- GeIn$_2$O$_7$Si (Cm): GGA-PBEsol (remark: doubtful: it includes the strain energy of another functional's geometry) In$_2$Ge$_2$O$_7$–In$_2$Si$_2$O$_7$ mixing energy (C2/m endmembers as reference) 4.177 meV per atom